{"compound": "CrIr₈", "space_group": "I4/mmm, no. 139", "method": "optB86b-vdW", "density of electronic states g(E) within roughly 0.4 eV on either side of the Fermi level [states/eV per atom]": 0.873}
{"compound": "FeCo₃Ni₂(110) surface", "space_group": "C2/m, no. 12", "system": "t_film = 9.6 Å", "method": "DFT-r2SCAN", "electron work function [eV]": 4.49}
{"compound": "Hf5SnSb2", "space_group": "I4/mcm", "system": "(101) surface, 10.0 Å film", "method": "vdW-DF-C09", "remark": "doubtful: it includes the strain energy of another functional's geometry", "specific surface energy [J m⁻²]": 1.61}
{"compound": "VGe₂O₆", "space_group": "C2/c, no. 15", "method": "DFT-r2SCAN", "net spin moment [Bohr magnetons per atom]": 0.11}
{"compound": "SrMgZn₂Si₂(11-20) surface", "space_group": "P-3m1, no. 164", "system": "t_film = 8.4 Å", "method": "DFT-PBEsol", "calculated energy band gap [eV]": 0.00}
{"compound": "HfPd₂Ag", "space_group": "P4/mmm, no. 123", "system": "neutral Ag-on-Hf antisite defect, supercell of 32 atoms", "method": "DFT-r2SCAN", "mean outward displacement of first-shell atoms from the defect site [Å]": 0.046, "maximum host-atom displacement Δr_max [Å]": 0.075}
{"compound": "MgCd4O5", "space_group": "I-4", "method": "SevenNet-l3i5 (machine-learned potential)", "volume per atom [Å^3/atom]": 16.0}
{"compound": "Cs2WClBr5", "space_group": "I4mm", "method": "DFT-r2SCAN", "density of electronic states g(E) within roughly 0.4 eV on either side of the Fermi level [states/eV per atom]": 0.857}